amorphous In-Zn oxide (In:Zn = 5:1), In atom (bonded to 5 O; 3.63 Å from the defect) at interstitial H (charge -1; as H on metal; nearest metals In at 1.8 Å, In at 2.3 Å, In at 2.5 Å, In at 3.1 Å and In at 3.1 Å) by r²SCAN (remark: such values missed their lab check, which had only other elements; a learned potential made the glass; usually not the lowest form at this charge; includes a lasting rearrangement of the glass) => ¹¹⁵In C_Q -181 MHz, EFG asymmetry parameter η 0.74